DFT results

- monoclinic Bi2 F8 Pd1 (C2/m): r2SCAN+rVV10 shifted to the HSE06 gap refractive index at long wavelengths 1.84, electronic permittivity 3.37, refractive index at 589 nm 1.87, birefringence at long wavelengths 0.140, birefringence at 589 nm 0.163, Abbe number 31